Computed values

We ran RPA@r2SCAN on MgSiZn (#216) and found that its energy relative to the composition-weighted average of Mg<sub>2</sub>Si and Zn<sub>2</sub>Si in their Fm-3m forms is 2.246 meV atom⁻¹.